Calculated properties

## TaWOs (P4mm, No. 99)
DFT (r2SCAN) results
formation enthalpy: -0.14 eV/atom

## Gd₂NCl₃ (Ibam, No. 72)
DFT-PBE results
formation enthalpy: -2.13 eV/atom

## Zr2NiAs (Pmmn)
DFT (r2SCAN) results
formation enthalpy: -0.93 eV/atom

## Dy₃Au₃Sb₄ (I4̄3d, No. 220)
DFT-PBE results
formation enthalpy: -0.82 eV/atom

## CsAlTiO₄ (F4̄3m, No. 216)
DFT-PBEsol results
formation enthalpy: -2.84 eV/atom

## LiNbB₄ (P6/mmm, No. 191)
DFT (r2SCAN) results
formation enthalpy: -0.52 eV/atom

## Cu₂TiBr₆ (C2/m, No. 12)
DFT (r2SCAN) results
formation enthalpy: -0.90 eV/atom

## CoZnAl₂ (P2₁/c, No. 14), ISPIN = 1
DFT (r2SCAN) results
formation enthalpy: -0.21 eV/atom

## Cs2RbK3Sb2 (P-4m2)
DFT (r2SCAN) results
formation enthalpy: -0.56 eV/atom

## Cu2S (Cmcm)
DFT (r2SCAN) results
formation enthalpy: -0.20 eV/atom
experiment: Cu2S (chalcocite, P21/c): formation enthalpy -80.115 kJ/mol (298.15 K)

## KYS₂ (R3̄m, No. 166)
r²SCAN+rVV10 results
formation enthalpy: -2.21 eV/atom

## Ti6SnBi (Pm-3), no spin
DFT-PBE results
formation enthalpy: -0.20 eV/atom